Calculated properties

Formula & Symmetry & Functional & Remark & Alloy formation enthalpy from the P21/c parent compounds SnGeSe4 and SnSiSe4 [meV per atom] \\
\hline
Ge1 Se8 Si1 Sn2 & P-1 & PBEsol & doubtful: the cell and its end members may not have kept one structure & -2.023 \\